{"formula": "bare m-HfO2(-111) surface", "case": "surface Hf atom (bonded to 6 O, and to O of the adsorbate; 1.2 Å below the adsorbate-free surface's top heavy atom) beside reacted tBuOH (split into C4H9O (on Hf) and H (on O)), surface coverage 0.76 nm⁻²", "xc": "r2SCAN+rVV10", "remark": "other products may be lower", "min. Hf-O bond distance [Å]": 2.10, "longest Hf–O bond [Å]": 2.33, "Hf(surface)-O(adsorbate) bond distance [Å]": 1.95}